{"formula": "Hf₅Se₄(210) slab", "sg": "I4/m", "xc": "r²SCAN", "surface formation energy [J m-2]": 0.84}
{"formula": "SmNi3Zn9", "sg": "C2/m", "case": "(001) surface, no spin", "xc": "r²SCAN", "work function φ [eV]": 4.12}
{"formula": "Sr₂₄CrHf₅O₃₆(210) slab", "sg": "P3̄", "xc": "r²SCAN", "surface formation energy [J m-2]": 0.86}
{"formula": "Ru5Rh4", "sg": "I4/mmm", "case": "dilute Cu solute", "xc": "r²SCAN", "solution energy of Cu relative to its pure element [eV]": 0.51, "enthalpy of solution of Cu at saturation [eV]": 0.51, "change in supercell volume due to one Cu atom [Å^3]": -0.9, "solution enthalpy difference (at saturation minus from the element) [eV]": 0.00}
{"formula": "TeSO₄", "sg": "Cc", "xc": "HSE06", "remark": "without LO-TO splitting", "highest Γ-point phonon frequency [cm-1]": 1052}
{"formula": "La₁₇Sc₆SbO₃₆(001) slab", "sg": "P1", "xc": "PBEsol", "remark": "may be polar", "surface formation energy [J m-2]": 1.11}
{"formula": "CuGa₃As₂Te₂", "sg": "P4̄m2", "xc": "r²SCANh", "formation energy [eV/atom]": -0.42}
{"formula": "CeIr₃Si₂", "sg": "Imma", "xc": "r²SCAN", "calculated VBM–CBM gap [eV]": 0.00}